Simulation summary

Ba3In2As4 in C2/c / r2SCAN+rVV10 / hole mass (at 7° from the normal to the ab plane): 0.22 m_e / hole mass (at 7° from a): 0.82 m_e / hole mass (along b): 1.3 m_e
LiMoO2(AsO4) in P21 / r²SCAN / formation energy: -1.85 eV per atom
Cr2CoRh9 in P4/mmm / r²SCAN / mean Bader basin volume (Cr): 9.6 Å³ / mean Bader basin volume (Co): 10.2 Å³ / mean Bader basin volume (Rh): 14.7 Å³
Ag3IrF6 in P2_1/c / r²SCAN / bulk over shear modulus: 10.2 / longitudinal sound speed: 2.90 km/s / transverse sound speed: 0.85 km/s / mean sound speed: 0.97 km/s / Debye temperature: 120 K / minimum lattice thermal conductivity: 0.44 W/(m K)
BaLa4Co5O15 in P-1 / r2SCAN+U / effective density of valence states at 300 K: 1.9e+19 per cm³ / distance to the next valence band of its spin: 0.08 eV / distance to the valence top of the other spin: 0.25 eV
Sc2PdPt in Fm-3m / r²SCAN / electrons per atom (filled shells, Sc 3d): 1.8 / band centre from the Fermi level (filled shells, Sc 3d): -2.79 eV / electrons per atom (filled shells, Pd 4d): 9.3 / band centre from the Fermi level (filled shells, Pd 4d): -3.65 eV / electrons per atom (filled shells, Pt 5d): 9.0 / band centre from the Fermi level (filled shells, Pt 5d): -3.94 eV
La8IrAs3Te4 in R-3m / r2SCAN+rVV10 / elastic constant (C11): 102 GPa / elastic constant (C12): 35.9 GPa / elastic constant (C13): 44.2 GPa / elastic constant (C33): 93.1 GPa / elastic constant (C44): 44.7 GPa / elastic constant (C14): -16.1 GPa
C6H18Cl2N2O4 in P1 / r2SCAN+rVV10 / nearest neighbours (H–O): 0.98 Å / nearest neighbours (H–N): 1.03 Å / nearest neighbours (C–H): 1.09 Å / nearest neighbours (C–O): 1.22 Å / nearest neighbours (H–Cl): 1.97 Å
Ta2Ru5GaB2 in P4/mbm / r²SCAN / interband ε2 (0.5 eV): 38 / interband ε2 (0.75 eV): 14 / interband ε2 (1 eV): 11 / interband ε2 (1.25 eV): 14 / interband ε2 (1.5 eV): 18 / interband ε2 (2 eV): 23
CaPt4P2 in P4_2/mnm / r²SCAN / electrons per atom (filled shells, Pt 5d): 8.9 / band centre from the Fermi level (filled shells, Pt 5d): -3.88 eV / electrons per atom (filled shells, P 3p): 3.7 / band centre from the Fermi level (filled shells, P 3p): -5.55 eV
AuAl5Te8 in P-42m / r2SCAN+rVV10 / volume: 30.7 Å³ per atom
LaAuS2 in Pbcm / r²SCAN / energy above hull: 42 meV/atom / cohesive energy: 4.89 eV/atom / density: 7.20 g/cm³ / formation energy with spin-orbit coupling: -1.569 eV/atom